DFT results

Sr2Ag3AuSn4 in P-4m2
functional: r2SCAN meta-GGA
reflectivity at 450 nm: 47 %
reflectivity at 550 nm: 37 %
reflectivity at 633 nm: 54 %
reflectivity at 650 nm: 56 %